First-principles data

[harmonic transition-state theory on rev-vdW-DF2] N2* dissociation to 2 N* on NH/Ir(111) at a coverage of 7.8 NH/nm², periodic surface cell of 1.03 square nanometres (remark: this method missed its lab check on clean surfaces' barriers; the layer rearranges into a higher form than its reference, and a lower one may exist; the layer has a lower arrangement that the search missed): log10 of the forward rate constant in s⁻¹ at 200 °C = -24.6, log10 of the forward rate constant in s⁻¹ at 300 °C = -18.2, log10 of the forward rate constant in s⁻¹ at 400 °C = -13.7
[harmonic transition-state theory on optB88-vdW//rev-vdW-DF2] reaction Ru(CH2CHCHCH2)(PhEt)* → Ru(CH2CHCHCH2)* + PhEt* on Ru(0001) precovered with 10.1 H per nm², 1.59 nm² cell, PhEt: ethylbenzene (remark: the same calculation in rev-vdW-DF2 missed its lab check on clean surfaces' barriers; an adsorbate's ring lies on the surface, and has nearly left its metal; the search may have missed a lower arrangement of the layer; may be too fast, as any rise to the separated fragments isn't counted): log10 of the forward rate constant in s⁻¹ at 200 °C = 12.1, log10 of the forward rate constant in s⁻¹ at 300 °C = 12.3, log10 of the forward rate constant in s⁻¹ at 400 °C = 12.5
[harmonic transition-state theory on optB88-vdW//rev-vdW-DF2] reaction Rh(MeCp)(chd)* + O* → Rh(cyclo[CH2CHCHCHCHCH])(MeCp)* + OH* on Rh(111) precovered with 7.6 O per nm², 1.57 nm² cell, chd: 1,3-cyclohexadiene (remark: the same calculation in rev-vdW-DF2 missed its lab check on clean surfaces' barriers; includes a transfer of charge that depends on the cell, and is probably overstated; the layer has a lower arrangement that the search missed; the layer rearranges into a higher form than its reference, and a lower one may exist; the search may have missed a lower arrangement of the layer; may be too fast, as any rise to the separated fragments isn't counted): log10 of the forward reaction rate per site in s⁻¹ at unit coverages and 200 °C = 7.0, log10 of the forward reaction rate per site in s⁻¹ at unit coverages and 300 °C = 8.0, log10 of the forward reaction rate per site in s⁻¹ at unit coverages and 400 °C = 8.7